Calculated properties

## HgNiPuO6 [C2/c, No. 15]
HSE results
sizes of the largest moments within atomic spheres (Pu): 1.19 μB
sizes of the largest moments within atomic spheres (Ni): 0.92 μB
sizes of the largest moments within atomic spheres (O): 0.18 μB

## RbMn2PuI8 [P-3, No. 147]
r2SCAN+U results
magnetisation: 0.33 T

## Bi3Te2Cl10 [P-1, No. 2]
r2SCAN+rVV10 results
energy of formation: -1.04 eV/atom

## BaAuSbTe3 [P21/m, No. 11]
r2SCAN+rVV10 results
energy above hull: 65 meV/atom
cohesive energy: 3.44 eV/atom
density: 7.06 g/cm³
formation energy with spin-orbit coupling: -0.708 eV/atom

## Ag2GaAlO4 [P-3m1, No. 164]
r²SCAN results
distance to the next valence band: 0.00 eV

## Nd3Ni6Si2 [Im-3m, No. 229]
r²SCAN results
absorption of a small sphere in water (400 to 700 nm): 16 μm²/μm³
absorption of a small sphere in water (700 to 1350 nm): 3.1 μm²/μm³

## BiV3O9 [C2221, No. 20]
HSE results
calculated band gap: 4.00 eV

## Rb2AgRhF6 [Fm-3m]
r2SCAN shifted to the HSE06 gap results
refractive index at long wavelengths: 1.69
electronic permittivity: 2.87
refractive index at 589 nm: 1.74
Abbe number: 22
onset of direct absorption at 1 per μm: 4.60 eV
calculated onset above band gap: 0.79 eV

## Li3MnBr6 [P21/c, No. 14]
r2SCAN+U+rVV10 results
calculated least direct gap: 0.68 eV

## AgIn12Ga6 [R-3, No. 148]
r²SCAN results
states at the Fermi level per eV per atom of its element (Ag 4d): 0.039
states at the Fermi level per eV per atom of its element (In 5s): 0.10
states at the Fermi level per eV per atom of its element (In 5p): 0.29
states at the Fermi level per eV per atom of its element (Ga 4s): 0.092
states at the Fermi level per eV per atom of its element (Ga 4p): 0.31

## ZnInGaTe2S2 [C2, No. 5]
r2SCAN+rVV10 results
mean Bader charge (Zn): 0.78 e
mean Bader charge (In): 1.07 e
mean Bader charge (Ga): 1.00 e
mean Bader charge (Te): -0.50 e
mean Bader charge (S): -0.92 e

## MgZrZn10 [Pmmm, No. 47]
r²SCAN results
permittivity at 633 nm (ε1): 2.1
permittivity at 633 nm (ε2): 28

## CdGe5Br12 [C2/m, No. 12]
r2SCAN+rVV10 results
energy of formation: -0.63 eV/atom

## Y2Ni3RhP4 [P-4m2, No. 115]
r²SCAN results
electrons per atom (filled shells, Y 4d): 2.3
electrons per atom (filled shells, Ni 3d): 8.8
band centre from the Fermi level (filled shells, Ni 3d): -2.83 eV
electrons per atom (filled shells, Rh 4d): 8.3
band centre from the Fermi level (filled shells, Rh 4d): -3.43 eV
electrons per atom (filled shells, P 3p): 3.7

## CaIr3Si2 [Imma]
r²SCAN results
interband ε2 (3 eV): 12
interband ε2 (5 eV): 6.1

## Ba2ZrTaS6 [P21/c, No. 14]
r²SCAN results
energy of formation: -1.92 eV/atom

## C6H12MnN8O2 [C2/c, No. 15]
r2SCAN+rVV10 shifted to the HSE06 gap results
calculated onset above band gap: 0.42 eV
onset of direct absorption at 10 per μm: 4.57 eV
direct absorption at 589 nm: 0.00 per μm
efficiency of an ideal solar cell 0.5 μm thick by direct absorption: 2.8 %

## Ra2Cu2PuS5 [C2/m, No. 12]
r2SCAN+rVV10 results
field gradient Vzz (Ra): -16.1 ×10²¹ V/m²
field gradient's asymmetry (Ra): 0.13
field gradient Vzz (Cu): 2.03 ×10²¹ V/m²
field gradient's asymmetry (Cu): 0.42
quadrupole coupling size (Cu): 10.8 MHz
highest NQR line (Cu): 5.56 MHz

## Ba2SnTe2Se2 [P21/m, No. 11]
r2SCAN+rVV10 shifted to the HSE06 gap results
refractive index at long wavelengths: 2.58
electronic permittivity: 6.64
refractive index at 589 nm: 2.94
birefringence at long wavelengths: 0.214
birefringence at 589 nm: 0.590
onset of direct absorption at 1 per μm: 1.74 eV

## Nb2Ni3Rh3 [Pmmm, No. 47]
r²SCAN results
shear modulus: 119 GPa
Young's modulus: 309 GPa
Poisson ratio: 0.29
density: 10.4 g/cm³
hydrostatic bulk modulus: 249 GPa
universal anisotropy index: 0.36

## Rh3Cu4 [I4/mmm, No. 139]
r²SCAN results
mean Bader basin volume (Rh): 14.4 Å³
mean Bader basin volume (Cu): 11.2 Å³

## Ca2CuHfSe5 [Cmc21]
r²SCAN results
electrons per atom (filled shells, Cu 3d): 9.6
band centre from the Fermi level (filled shells, Cu 3d): -2.54 eV
electrons per atom (filled shells, Hf 5d): 2.7
electrons per atom (filled shells, Se 4p): 4.9
band centre from the Fermi level (filled shells, Se 4p): -2.52 eV

## CuCo2(PO4)2 [P-1, No. 2]
HSE results
calculated band gap: 3.39 eV

## La3IrSn3 [C2/m]
r²SCAN results
electrons per atom (filled shells, Sn 5s): 1.4
band centre from the Fermi level (filled shells, Sn 5s): -7.43 eV
electrons per atom (filled shells, Sn 5p): 2.7
band centre from the Fermi level (filled shells, Sn 5p): -2.27 eV

## ScPtSi [Pnma, No. 62]
r²SCAN results
states at the Fermi level: 0.37 per eV per atom

## Y2RuIn8 [P4/mmm]
r²SCAN results
width of hyperbolic range: 0.00 eV
mean interband ε2 from 800 to 2500 nm: 40

## Ag7NbS6 [Pc, No. 7]
r²SCAN results
energy of formation: -0.35 eV/atom

## ilmenite-type LiNbO3 [R-3]
r²SCAN results
mean electron mass: 3.50 m_e

## NbVP [P-62m, No. 189]
r²SCAN results
shear modulus: 121 GPa
Young's modulus: 309 GPa
Poisson ratio: 0.27
density: 6.97 g/cm³
hydrostatic bulk modulus: 227 GPa
universal anisotropy index: 0.14

## C16H21AlClN [P-1, No. 2]
r2SCAN+rVV10 results
mean Bader basin volume (N): 11.1 Å³
mean Bader basin volume (H): 6.5 Å³
mean Bader basin volume (Al): 4.9 Å³
mean Bader basin volume (C): 11.3 Å³
mean Bader basin volume (Cl): 34.1 Å³

## C20H12F4N2 [P21/c, No. 14]
r2SCAN+rVV10 results
nearest neighbours (C–H): 1.08 Å
nearest neighbours (C–N): 1.28 Å
nearest neighbours (C–F): 1.34 Å
nearest neighbours (C–C): 1.38 Å

## Cd3Se2S [Cc, No. 9]
r2SCAN+rVV10 results
electron mass (at 8° from c): 0.12 m_e
electron mass (at 8° from the normal to the bc plane): 0.12 m_e
electron mass (along b): 0.12 m_e